Q: What does DFT (PBEsol) give for the band of the rock of CH3 bonded to C (mixed with the N-C stretch of CH2 bonded to C and N; C-C stretch of CH3 bonded to C; the 2nd highest in wavenumber of 3 such; one mode per cell) at the reacting site before the step O-H* + O-Hf(NEtMe)3* → (O)2Hf(NEtMe)2* + HNEtMe (earlier: Hf(NEtMe)4 binds at O-H and loses NEtMe as HNEtMe) on OH-terminated amorphous SiO2 (4.1 OH nm⁻²) (cell area 1.5 nm²) (remark: such values missed their lab check in r2SCAN+rVV10; one small patch, and a learned potential made the glass)?
A: The harmonic wavenumber is 879 cm-1.